Task: estimate the PET-OMat-S (machine-learned potential) result for Cs₂Ge₂Br₃I₃ (Cm, monoclinic).
Answer: G_VRH 4.51 GPa, Hill-averaged Young's modulus 11.41 GPa, VRH Poisson's ratio 0.264, longitudinal wave velocity of the polycrystalline aggregate 1.880 km/s, polycrystalline shear wave velocity 1.065 km/s and θD from the mean sound velocity 100.6 K

Task: estimate the MACE-MPA-0 (machine-learned potential) result for Co₇Mo₃Ti₃ (R3m, rhombohedral).
Answer: G_VRH 70.90 GPa, Hill-averaged Young's modulus 189.7 GPa, elastic modulus C11 302.9 GPa, elastic modulus C12 152.5 GPa, elastic modulus C13 133.5 GPa and elastic modulus C33 310.1 GPa

Task: estimate the SevenNet-0 (machine-learned potential) result for carborundum (SiC) (P3m1, trigonal).
Answer: G_VRH 121.7 GPa, Hill-averaged Young's modulus 305.0 GPa, elastic modulus C11 390.1 GPa, elastic modulus C12 138.0 GPa, elastic modulus C13 94.92 GPa and elastic modulus C33 420.5 GPa
Experimentally, SiC (4-layer polytype, P63mc) has a Young's modulus of 434 GPa (ceramic, mixed 4H/6H, powder with 0.98 wt% O, 3.12 g/cm3). Experimentally, SiC (phase not stated) has a shear modulus of 170 GPa (polycrystal, 298 K).

Task: estimate the MACE-MPA-0 (machine-learned potential) result for AlInS₃ (R-3c, rhombohedral).
Answer: G_VRH 24.15 GPa, Hill-averaged Young's modulus 65.48 GPa, elastic modulus C11 126.3 GPa, elastic modulus C12 91.02 GPa, elastic modulus C13 39.68 GPa and elastic modulus C33 106.2 GPa

Task: estimate the PET-MAD-S 1.6 (machine-learned potential) result for Sc3InN4 (Pmmm).
Answer: G_VRH 138.3 GPa, Hill-averaged Young's modulus 334.9 GPa, VRH Poisson's ratio 0.210, longitudinal wave velocity of the polycrystalline aggregate 8.317 km/s, polycrystalline shear wave velocity 5.037 km/s and θD from the mean sound velocity 731.3 K

Task: estimate the MACE-MPA-0 (machine-learned potential) result for Cd₂MgS₂Se (P3m1, trigonal).
Answer: G_VRH 15.04 GPa, Hill-averaged Young's modulus 40.88 GPa, elastic modulus C11 75.40 GPa, elastic modulus C12 38.86 GPa, elastic modulus C13 32.17 GPa and elastic modulus C33 78.80 GPa

Q: What does PET-OMat-S (machine-learned potential) give for NiPtPdMn (Pmmm, orthorhombic)?
A: The G_VRH is 73.77 GPa, the Hill-averaged Young's modulus is 190.9 GPa, the VRH Poisson's ratio is 0.294, the longitudinal wave velocity of the polycrystalline aggregate is 4.514 km/s, the polycrystalline shear wave velocity is 2.437 km/s and the θD from the mean sound velocity is 337.0 K.

Q: What does MACE-MPA-0 (machine-learned potential) give for PbHgRh₂Li₄ (R3m, rhombohedral)?
A: The G_VRH is 17.08 GPa, the Hill-averaged Young's modulus is 47.19 GPa, the elastic modulus C11 is 108.8 GPa, the elastic modulus C12 is 50.37 GPa, the elastic modulus C13 is 39.26 GPa and the elastic modulus C33 is 121.8 GPa.

Q: What does MACE-MPA-0 (machine-learned potential) give for In2PAs (P-4m2)?
A: The G_VRH is 24.39 GPa, the Hill-averaged Young's modulus is 64.56 GPa, the elastic modulus C11 is 100.3 GPa, the elastic modulus C12 is 32.14 GPa, the elastic modulus C13 is 50.90 GPa and the elastic modulus C33 is 79.93 GPa.

Q: What does DFT (PBEsol) give for GaSc₂N₃ (P-6m2, hexagonal)?
A: The G_VRH is 71.87 GPa, the Hill-averaged Young's modulus is 189.2 GPa, the VRH Poisson's ratio is 0.317, the longitudinal wave velocity of the polycrystalline aggregate is 7.726 km/s and the polycrystalline shear wave velocity is 4.003 km/s.

Task: estimate the PET-OMAD-S (machine-learned potential) result for Ba2InNbO6 (P4/mmm).
Answer: G_VRH 80.43 GPa, Hill-averaged Young's modulus 202.9 GPa, elastic modulus C11 284.1 GPa, elastic modulus C12 88.66 GPa, elastic modulus C13 78.81 GPa and elastic modulus C33 224.2 GPa

Task: estimate the Stillinger-Weber (force field) result for ordered Hg₀.₅Zn₀.₅S (P3m1, trigonal).
Answer: G_VRH 28.10 GPa, Hill-averaged Young's modulus 76.08 GPa, elastic modulus C11 130.3 GPa, elastic modulus C12 67.36 GPa, elastic modulus C13 63.92 GPa and elastic modulus C33 130.1 GPa